formula; system; method; remark; result
pristine rhodium (111) substrate; "N atom (in N2; bonded to N, and to Rh of the surface) of reacted N2O (split into N2 (on Rh) and O (on Rh)), coverage 1.01 per nm²"; RPBE ΔSCF on r2SCAN+rVV10 geometries; other products may be lower; N 1s core-level binding energy relative to EF (calibrated against one experimental peak) 400.29 eV
N/Ti-terminated TiN(100) with adsorbed C2H4; -; optB88-vdW//rev-vdW-DF2; the same calculation in rev-vdW-DF2 missed its lab check on binding energies; "ΔG_ads (harmonic approximation, 200 °C, 10 Pa) 0.60 eV; ΔG_ads (harmonic approximation, 300 °C, 10 Pa) 0.82 eV; ΔG_ads (harmonic approximation, 400 °C, 10 Pa) 1.03 eV"